Calculated properties

Formula, System, Method, Remark, Result
aqueous oxidation of the Si-Si bond of SiH(OH)-SiH2 in the ring SiH(OH)(SiH2)4 (a cluster model of amorphous silicon) by peracetic acid, "with 3 extra water molecules treated explicitly, 1 mol L⁻¹ etchant, oxidation via a multistep mechanism", ωB97M-V/SMD//B3LYP-D4, this method missed its lab check, activation free energy at 25 °C (largest rise from the reactants or any earlier minimum) 77.0 kJ/mol; base-10 logarithm of the per-bond Eyring rate in s⁻¹ at 25 °C and an etchant concentration of 1 mol L⁻¹ -0.7; Eyring log(k2/M⁻¹ s⁻¹) per bond at 25 °C and infinite dilution -0.7
aqueous Si-N acid hydrolysis of Si(NHSiH3)(NH2)2-NHSiH3 (SiN cluster model) with H3O⁺, "3 additional explicit water molecules, 1 M etchant, associative pathway, not the lowest path found", r2SCAN-D4/SMD//B3LYP-D4, this method missed its lab check; ωB97M-V's Si-N barriers are far below those from measured etch rates, activation free energy at 25 °C (largest rise from the reactants or any earlier minimum) 64.1 kJ/mol
aqueous cleavage of the Sn-O bond of Sn(OH)3-OSn(OH)3 (a cluster model of SnO2) by oxalic acid, "microsolvated by 3 extra waters, 1 mol/L etchant, metal binds the entering ligand first", r2SCAN-D4/SMD//B3LYP-D4, "this method missed its lab check; rough, as its top isn't a saddle; the metal has fewer neighbors than in many solids, so may react far more easily than its film; the metal may hold too few waters; ωB97M-V's barriers on metals are below measured ones; forms with a further bridge, which can be much lower, were left out", activation free energy at 25 °C (largest rise from the reactants or any earlier minimum) 57.1 kJ/mol; base-10 logarithm of the per-bond Eyring rate in s⁻¹ at 25 °C and an etchant concentration of 1 mol L⁻¹ 2.8
aqueous cleavage of the Si-O bond of Si(OH)3-OH by NH2OH (by its O), "3 additional explicit water molecules, 1 M etchant, associative mechanism", LC-ωPBE-D3(BJ)/SMD//B3LYP-D4, this method missed its lab check, activation free energy at 25 °C (largest rise from the reactants or any earlier minimum) 75.2 kJ/mol; base-10 logarithm of the per-bond Eyring rate in s⁻¹ at 25 °C and an etchant concentration of 1 mol L⁻¹ -0.4
the aqueous cleavage of the Si-O bond of Si(OH)3-OSiH3 (a cluster model of SiO2) by water (helped by ethylenediamine), "3 further explicit waters, etchant at 1 mol/L, an alternative to the lowest path found, associative path", ωB97M-V/SMD//B3LYP-D4, this method missed its lab check, activation free energy at 25 °C (largest rise from the reactants or any earlier minimum) 56.5 kJ/mol
NH3 attack on an Al(OH)2(H2O)-OAl(OH)2(H2O) cluster representing Al2O3 with Al–O bond rupture in aqueous medium, "microsolvated by 3 extra waters, 1 mol/L etchant, metal binds the entering ligand first", r2SCAN-D4/SMD//B3LYP-D4, "this method missed its lab check; the metal has fewer neighbors than in many solids, so may react far more easily than its film; the metal may hold too few waters; ωB97M-V's barriers on metals are below measured ones; forms with a further bridge, which can be much lower, were left out", activation free energy at 25 °C (largest rise from the reactants or any earlier minimum) 50.2 kJ/mol; base-10 logarithm of the per-bond Eyring rate in s⁻¹ at 25 °C and an etchant concentration of 1 mol L⁻¹ 4.0
aqueous cleavage of the Si-O bond of Si(CH3)2-O in the ring Si(CH3)2O(SiH2O)2 (a cluster model of a low-k organosilicate) by acid hydrolysis with H3O⁺, "extra explicit H2O: 3, etchant: 1 mol/L, pathway: direct, no adduct", ωB97M-V/C-PCM//B3LYP-D4, "this method missed its lab check; probably too high, as the hydronium must stay beside the bond", activation free energy at 25 °C (largest rise from the reactants or any earlier minimum) 101.0 kJ/mol; base-10 logarithm of the per-bond Eyring rate in s⁻¹ at 25 °C and an etchant concentration of 1 mol L⁻¹ -4.9
aqueous reaction of water with the SiGe model cluster Ge(SiH3)F2-SiH3 that breaks the Ge–Si bond, "alt. to lowest path found, associative mechanism, pure H₂O, 3 additional explicit H₂O", r2SCAN-D4/SMD//B3LYP-D4, this method missed its lab check; ωB97M-V's barriers for Ge and SiGe are far above those from measured etch rates, activation free energy at 25 °C (largest rise from the reactants or any earlier minimum) 150.1 kJ/mol
aqueous cleavage of the Si-O bond of Si(CH3)(OH)2-OSiH3 (a cluster model of a low-k organosilicate) by HF with acetic acid, "3 additional explicit water molecules, 1 M preassociated etchant, alternative associative pathway, not the lowest path found", ωB97M-V/SMD//B3LYP-D4, this method missed its lab check, activation free energy at 25 °C (largest rise from the reactants or any earlier minimum) 59.0 kJ/mol
the aqueous cleavage of the Si-H bond of Si(NH2)3-H (a cluster model of hydrogen-rich nitride or polysilazane) by OH⁻, "3 further explicit waters, etchant at 1 mol/L, an alternative to the lowest path found, associative path", ωB97M-V/C-PCM//B3LYP-D4, this method missed its lab check, activation free energy at 25 °C (largest rise from the reactants or any earlier minimum) 66.2 kJ/mol
the aqueous cleavage of the Si-N bond of Si(OH)3-N(SiH3)2 (a cluster model of silicon nitride) by water, "3 further explicit waters, in pure water, an alternative to the lowest path found, direct path with no adduct", DLPNO-CCSD(T)/CBS//B3LYP-D4 plus ωB97M-V/SMD solvation, this method missed its lab check; ωB97M-V's Si-N barriers are far below those from measured etch rates, activation free energy at 25 °C (largest rise from the reactants or any earlier minimum) 121.5 kJ/mol
aqueous cleavage of the Si-N bond of Si(OH)3-NHSiH3 (a cluster model of silicon nitride) by acetic acid, "3 additional explicit water molecules, 1 M etchant, associative mechanism", PBE0-D3(BJ)/SMD//B3LYP-D4, this method missed its lab check; ωB97M-V's Si-N barriers are far below those from measured etch rates, activation free energy at 25 °C (largest rise from the reactants or any earlier minimum) 46.3 kJ/mol; base-10 logarithm of the per-bond Eyring rate in s⁻¹ at 25 °C and an etchant concentration of 1 mol L⁻¹ 4.7
aqueous oxidation of the Si-Si bond of Si(SiH3)2(OH)-SiH3 (a cluster model of silicon) by peracetic acid with HF, "extra explicit H2O: 3, etchant: 1 M and preassociated, oxidation: multistep", ωB97M-V/SMD//B3LYP-D4, this method missed its lab check, activation free energy at 25 °C (largest rise from the reactants or any earlier minimum) 87.9 kJ/mol; decadic logarithm of the Eyring–Polanyi rate per bond in s⁻¹ at 25 °C with the pre-formed etchant complex at 1 mol dm⁻³ -2.6
Si–H bond oxidation in SiH2F-H by aqueous HO2⁻, "with 3 extra water molecules treated explicitly, 1 mol L⁻¹ etchant, oxidation via a multistep mechanism", DLPNO-CCSD(T)/CBS//B3LYP-D4 plus ωB97M-V/SMD solvation, this method missed its lab check, activation free energy at 25 °C (largest rise from the reactants or any earlier minimum) 53.9 kJ/mol; base-10 logarithm of the per-bond Eyring rate in s⁻¹ at 25 °C and an etchant concentration of 1 mol L⁻¹ 3.4
oxidation of the Ge-Si bond in the SiGe cluster model Ge(OH)2F-SiH3 by aqueous peracetic acid, "with 3 extra water molecules treated explicitly, 1 mol L⁻¹ etchant, oxidation via a multistep mechanism", r2SCAN-D4/SMD//B3LYP-D4, this method missed its lab check; a lower path may exist; ωB97M-V's barriers for Ge and SiGe are far above those from measured etch rates, activation free energy at 25 °C (largest rise from the reactants or any earlier minimum) 64.9 kJ/mol; base-10 logarithm of the per-bond Eyring rate in s⁻¹ at 25 °C and an etchant concentration of 1 mol L⁻¹ 1.4
H3PO4 attack on an In(OH)2(H2O)-OIn(OH)2(H2O) cluster representing In2O3 with In–O bond rupture in aqueous medium, "3 additional explicit waters, etchant concentration 1 mol L⁻¹, via initial coordination of the entering ligand to the metal, not the lowest route located", PBE0-D3(BJ)/SMD//B3LYP-D4, "this method missed its lab check; the metal has fewer neighbors than in many solids, so may react far more easily than its film; the metal may hold too few waters; ωB97M-V's barriers on metals are below measured ones; forms with a further bridge, which can be much lower, were left out", activation free energy at 25 °C (largest rise from the reactants or any earlier minimum) 37.9 kJ/mol
the aqueous cleavage of the Si-N bond of Si(OH)2-NH in the ring Si(OH)2NH(SiH2NH) (a cluster model of silicon nitride) by OH⁻, "3 further explicit waters, etchant at 1 mol/L, an alternative to the lowest path found, direct path with no adduct", DLPNO-CCSD(T)/CBS//B3LYP-D4 plus ωB97M-V/SMD solvation, this method missed its lab check; ωB97M-V's Si-N barriers are far below those from measured etch rates, activation free energy at 25 °C (largest rise from the reactants or any earlier minimum) 55.8 kJ/mol
aqueous reaction between HF and Si(CH2SiH3)(OH)2-CH2SiH3 (a cluster analogue of SiC or SiCO) that breaks the Si–C linkage, "microsolvated by 3 additional H2O, c(etchant) = 1 mol/L, dissociative path", PBE0-D3(BJ)/SMD//B3LYP-D4, this method missed its lab check, activation free energy at 25 °C (largest rise from the reactants or any earlier minimum) 143.3 kJ/mol; base-10 logarithm of the per-bond Eyring rate in s⁻¹ at 25 °C and an etchant concentration of 1 mol L⁻¹ -12.3
B–O bond scission by H2SO4(aq) in the B(OH)2-OSi(OH)3 cluster model of borosilicate glass, "1 M pre-complexed etchant, +3 explicit H2O, associative route", PBE0-D3(BJ)/SMD//B3LYP-D4, this method missed its lab check, activation free energy at 25 °C (largest rise from the reactants or any earlier minimum) 60.9 kJ/mol; decadic logarithm of the Eyring–Polanyi rate per bond in s⁻¹ at 25 °C with the pre-formed etchant complex at 1 mol dm⁻³ 2.1
"aqueous cleavage of the In-O bond of In(OH)2(H2O)-OZn(OH)(H2O)2 (a cluster model of an oxide of In, Ga, Zn or Sn, such as IGZO or ITO) by HF with H3O⁺", "etchant conc. 1 M, its parts pre-associated, 3 added explicit waters, alternate to the lowest path located, metal takes up the entering group first", PBE0-D3(BJ)/SMD//B3LYP-D4, "this method missed its lab check; the metal has fewer neighbors than in many solids, so may react far more easily than its film; the metal may hold too few waters; ωB97M-V's barriers on metals are below measured ones; forms with a further bridge, which can be much lower, were left out", activation free energy at 25 °C (largest rise from the reactants or any earlier minimum) 39.3 kJ/mol
Si–Si bond breaking by F⁻ attack on SiH(SiH3)(OH)-SiH3 in water (cluster model for Si), "3 additional explicit water molecules, 1 M etchant, associative mechanism", ωB97M-V/SMD//B3LYP-D4, "this method missed its lab check; rough, as its top isn't a saddle", activation free energy at 25 °C (largest rise from the reactants or any earlier minimum) 54.7 kJ/mol; base-10 logarithm of the per-bond Eyring rate in s⁻¹ at 25 °C and an etchant concentration of 1 mol L⁻¹ 3.2; Eyring log(k2/M⁻¹ s⁻¹) per bond at 25 °C and infinite dilution 3.2
hydrolytic Si–O scission in aqueous acid (H3O⁺) of the SiF3-OGe(OH)3 cluster representing the oxide of SiGe, "3 additional explicit water molecules, 1 M etchant, associative mechanism", PBE0-D3(BJ)/SMD//B3LYP-D4, "this method missed its lab check; probably too high, as the hydronium must stay beside the bond", activation free energy at 25 °C (largest rise from the reactants or any earlier minimum) 60.6 kJ/mol; base-10 logarithm of the per-bond Eyring rate in s⁻¹ at 25 °C and an etchant concentration of 1 mol L⁻¹ 2.2
aqueous-phase scission of the germanium–oxygen bond in GeCl(OH)2-OGeH3 (a molecular model for GeO2) by the OH⁻ ion, "3 additional explicit water molecules, 1 M etchant, associative mechanism", PBE0-D3(BJ)/SMD//B3LYP-D4, this method missed its lab check, activation free energy at 25 °C (largest rise from the reactants or any earlier minimum) 56.4 kJ/mol; base-10 logarithm of the per-bond Eyring rate in s⁻¹ at 25 °C and an etchant concentration of 1 mol L⁻¹ 2.9
aqueous-phase scission of the indium–antimony bond in In(OH)2(H2O)-SbH2 (a molecular model for InSb) by the OH⁻ ion, "hydrolysis reaction, 3 additional explicit waters, etchant concentration 1 mol/L", ωB97M-V/C-PCM//B3LYP-D4, "this method missed its lab check; the metal has fewer neighbors than in many solids, so may react far more easily than its film; the metal may hold too few waters; ωB97M-V's barriers on metals are below measured ones", activation free energy at 25 °C (largest rise from the reactants or any earlier minimum) 119.8 kJ/mol; base-10 logarithm of the per-bond Eyring rate in s⁻¹ at 25 °C and an etchant concentration of 1 mol L⁻¹ -8.2
the aqueous oxidation of the Si-Si bond of Si(SiH3)F2-SiH3 (a cluster model of silicon) by H2O2 with HCl, "3 further explicit waters, etchant at 1 mol/L, its parts already together, multistep oxidation", PBE0-D3(BJ)/SMD//B3LYP-D4, this method missed its lab check, activation free energy at 25 °C (largest rise from the reactants or any earlier minimum) 70.5 kJ/mol; decadic logarithm of the Eyring–Polanyi rate per bond in s⁻¹ at 25 °C with the pre-formed etchant complex at 1 mol dm⁻³ 0.4
aqueous cleavage of the Si-Cl bond of Si(OSiH3)(OH)2-Cl (a cluster model of SiO2 with leftover Cl) by HF, "3 additional explicit H₂O, etchant at 1 mol L⁻¹, alternative pathway (direct, no adduct) rather than the lowest found", DLPNO-CCSD(T)/CBS//B3LYP-D4 plus ωB97M-V/SMD solvation, this method missed its lab check, activation free energy at 25 °C (largest rise from the reactants or any earlier minimum) 57.7 kJ/mol
Si–O scission by HF2⁻(aq) in Si(OH)3-OPO(OH)2 (PSG cluster model), "3 additional explicit water molecules, 1 M etchant, associative mechanism", LC-ωPBE-D3(BJ)/SMD//B3LYP-D4, this method missed its lab check, activation free energy at 25 °C (largest rise from the reactants or any earlier minimum) 30.8 kJ/mol; base-10 logarithm of the per-bond Eyring rate in s⁻¹ at 25 °C and an etchant concentration of 1 mol L⁻¹ 7.4
NH3-induced Si–Si bond scission in the silicon model cluster Si(OH)3–SiH3 in the aqueous phase, "3 additional explicit water molecules, 1 M etchant, associative pathway, not the lowest path found", ωB97M-V/C-PCM//B3LYP-D4, this method missed its lab check, activation free energy at 25 °C (largest rise from the reactants or any earlier minimum) 97.5 kJ/mol
aqueous Si-Si bond oxidation reaction Si(OH)3-SiH3 + H2O2 (cluster model of silicon), "with 2 extra water molecules treated explicitly, 1 mol L⁻¹ etchant, oxidation via a multistep mechanism", r2SCAN-D4/SMD//B3LYP-D4, this method missed its lab check, activation free energy at 25 °C (largest rise from the reactants or any earlier minimum) 62.4 kJ/mol; base-10 logarithm of the per-bond Eyring rate in s⁻¹ at 25 °C and an etchant concentration of 1 mol L⁻¹ 1.9
Si–Si bond oxidation in SiH2(SiH3)-SiH3 (Si cluster model) by aqueous HO2⁻, "with 3 extra water molecules treated explicitly, 1 mol L⁻¹ etchant, oxidation via a multistep mechanism", DLPNO-CCSD(T)/CBS//B3LYP-D4 plus ωB97M-V/SMD solvation, this method missed its lab check, activation free energy at 25 °C (largest rise from the reactants or any earlier minimum) 41.6 kJ/mol; base-10 logarithm of the per-bond Eyring rate in s⁻¹ at 25 °C and an etchant concentration of 1 mol L⁻¹ 5.5
aqueous cleavage of the Si-O bond of Si(OH)2-O in the ring Si(OH)2O(SiH2O)2 (a cluster model of strained SiO2) by water, "3 additional explicit water molecules, pure water, associative mechanism", ωB97M-V/SMD//B3LYP-D4, this method missed its lab check, activation free energy at 25 °C (largest rise from the reactants or any earlier minimum) 82.4 kJ/mol; log10 of the Eyring rate constant per bond (s⁻¹) in pure water at 25 °C -1.6
HF2⁻-induced rupture of the Si–Si bond in the model SiGe cluster Si(GeH3)2(OH)-SiH3 in water, "3 additional explicit water molecules, 1 M etchant, associative mechanism", ωB97M-V/SMD//B3LYP-D4, this method missed its lab check, activation free energy at 25 °C (largest rise from the reactants or any earlier minimum) 74.6 kJ/mol; base-10 logarithm of the per-bond Eyring rate in s⁻¹ at 25 °C and an etchant concentration of 1 mol L⁻¹ -0.3; Eyring log(k2/M⁻¹ s⁻¹) per bond at 25 °C and infinite dilution -0.3